{"compound": "reaction between adsorbed SiH4 and one chlorine adatom yielding surface-bound SiH3 and HCl on the Si-terminated (011) face of IrSi (axes chosen so that b < a < c)", "method": "optB88-vdW//rev-vdW-DF2", "remark": "the same calculation in rev-vdW-DF2 missed its lab check", "reaction barrier referenced to the separately adsorbed reactants [eV]": 1.39}
{"compound": "monoclinic (P21/c) HfO2 with La on 12.5% of the cation sites and compensating vacancies on 3.12% of the O sites, with the dopants clustered on neighbouring sites", "system": "fully relaxed Hf28La4O62 supercell", "method": "r2SCAN+rVV10", "mean static dielectric constant at fixed strain": 20.9, "lowest eigenvalue of the clamped static dielectric tensor": 17.4, "intermediate principal static dielectric constant at constant strain": 21.0, "largest eigenvalue of the static dielectric tensor at fixed strain": 24.3}
{"compound": "monoclinic ZrO2", "space_group": "P21/c", "system": "interstitial As, in the lowest form on its migration path", "method": "PBEsol", "remark": "not checked against measurements", "lowest eigenvalue of the elastic dipole tensor in charge state -1, with the Fermi level at the VBM (positive for lattice expansion) [eV]": 8.6, "elastic dipole tensor, middle principal component, q = -1, E_F at VBM, positive if the defect expands the lattice [eV]": 16.3, "maximum principal elastic dipole, charge -1, E_F − E_VBM = 0 (positive for expansion) [eV]": 25.9}
{"compound": "the aqueous equilibrium [Hf(OH)4(H2O)2] + Cl⁻ + H⁺ ⇌ [HfCl(OH)3(H2O)2] + H2O", "method": "ωB97M-V/SMD//B3LYP-D4 with 12 explicit outer waters plus a DLPNO-CCSD(T) correction found without them", "remark": "not checked against measurements, and ωB97M-V/SMD's mean absolute error on binding constants is 1.8 log units", "log K value for the reaction at 25 °C": 4.5}
{"compound": "Si(111) surface with each topmost Si atom bonded to one H atom", "system": "etch step (*Si)SiH2F + H2O(g) → *SiH + SiH2F(OH)(g) (H2O breaking the last Si-Si back bond), A_cell = 1.15 nm²", "method": "RPBE//r2SCAN+rVV10", "remark": "not checked against measurements", "energy of adsorption before reaction (negative = favourable) [eV]": 0.07, "ΔE (separated reactants → separated products) [eV]": -0.93, "relative energy of the adsorbed product state (separated reactants = 0) [eV]": -0.83, "desorption energy E_des of the volatile product [eV]": -0.10}
{"compound": "reaction Ti(N(CH3)2)4* + H* → Ti(N(CH3)2)3* + HN(CH3)2* on Si-terminated C49-TiSi2(021) (axes a < c < b)", "method": "optB88-vdW//rev-vdW-DF2", "remark": "this method puts whole depositions too far uphill", "ΔE_rxn (species adsorbed separately) [eV]": -0.57}
{"compound": "zinc monoxide", "system": "Sn substituting for Zn complexed with a Zn vacancy (Sn_{Zn}–V_{Zn}), charge +1, spin 1/2, about C1 symmetry, nucleus: O with 4 Zn at 1.95 to 1.99 Å, 3.02 Å from the atom with the most spin", "method": "HSE06", "¹⁷O principal hyperfine coupling constant (smallest in magnitude) [MHz]": 1.69, "intermediate-magnitude principal value of the ¹⁷O hyperfine tensor [MHz]": 1.76, "¹⁷O HFC principal value A_ii (greatest in magnitude) [MHz]": -16.0, "core contribution to the ¹⁷O Fermi contact term [MHz]": 4.93}
{"compound": "product complex of the gas-phase ligand exchange Ti(N(CH3)2)4 + AlH(CH3)2 → TiH(N(CH3)2)3 + Al(N(CH3)2)(CH3)2", "system": "S = 0", "method": "ωB97M-V//ωB97X-D3(BJ)", "remark": "not checked against measurements", "enthalpy relative to the separated reactants at 298 K [kJ/mol]": -147.6}
{"compound": "gas-phase dissociative ionization e⁻ + WO2(OMe)2 → WO2(OMe) + OCH3⁺ (rearranged) + 2 e⁻", "method": "PBE0-D3(BJ)//ωB97X-D3(BJ)", "remark": "not checked against measurements", "thermochemical threshold E_th(0 K) [eV]": 11.85}
{"compound": "beta-trisilicon tetranitride", "system": "Zn substituting for Si (Zn_{Si}), defects of charge -2 at 1×10²⁰ cm⁻³, no scattering by free electrons or holes, mean over crystal directions", "method": "r2SCAN + T-matrix and Boltzmann transport", "remark": "this method missed its lab check on dopants that give free carriers; the defect's scattering is probably a little low; may not be converged in the phonon mesh; this method makes the pure crystal's conductivity far too high", "LTC at room temperature with the defect modelled solely by changes in interatomic force constants [W/(m K)]": 105}
{"compound": "gaseous WHCl", "system": "name: chlorohydridotungsten", "method": "ωB97X-D3(BJ)", "Hirshfeld partial charge on tungsten [e]": 0.32, "Hirshfeld partial charge on hydrogen [e]": -0.12, "Hirshfeld partial charge on chlorine [e]": -0.19, "W Hirshfeld spin population": 3.83, "H Hirshfeld spin population": 0.03, "Cl Hirshfeld spin population": 0.13}
{"compound": "ZrO2:Si (Pca2₁, Si on 6.25% of cation sites)", "system": "(111) thin film under +1% biaxial strain, one quasirandom Zr30Si2O64 supercell", "method": "r2SCAN+rVV10", "remark": "not checked against measurements; the polar phase is strongly distorted", "mean static dielectric constant at fixed strain": 27.6, "out-of-plane static relative permittivity of the film, strain-clamped": 27.7, "tr(ε_∞)/3": 4.92, "ε_11^S (static, a = long axis)": 20.3, "static dielectric constant along b at fixed strain": 30.7, "static dielectric constant along the polar c axis at fixed strain": 31.6}